DFT results

## hexagonal Hf6CuTeSe (P-6)
r²SCAN+SOC results
volume: 19.7 Å³/atom

## rhombohedral V3Ta4 (R-3)
r2SCAN results
volume: 16.1 Å³/atom

## L12 Cu3Al (Pm-3m)
PBEsol results
volume: 11.9 Å³/atom

## monoclinic Ti6Sb2O (C2/m)
PBEsol results
volume: 16.0 Å³/atom

## tetragonal AuAl8 (I4/mmm), under biaxial strain of +1.5% in the (100) plane
EAM (force field) results
volume: 17.0 Å³/atom

## orthorhombic HfTiNi2Si2 (Amm2)
r2SCAN results
volume: 14.4 Å³/atom

## γ-nitrogen (N), under 4 GPa
rVV10 results
volume: 14.2 Å³/atom

## orthorhombic Cu2GeS2Te (Imm2)
PET-OMAD-S (machine-learned potential) results
volume: 20.3 Å³/atom